Calculated properties

Crystal	Case	Method	Remark	Segregation energy from a substitutional site in bulk RuAl (negative if bound) [eV]
W_Ru at the Σ5 (210)[001] STGB of CsCl-type RuAl	solute at the Ru site with the most free volume, 1 atom per 1.19 nm²	r²SCAN	not checked against measurements	-1.84